DFT results

Formula & Case & Functional & Length of the shortest adsorbate-to-surface C-Mo bond [Å] \\
\hline
adsorbed Cr(CO)6 on bare Mo(110) & not dissociated, surface concentration 0.89E14 cm-2 & rev-vdW-DF2 & 2.14 \\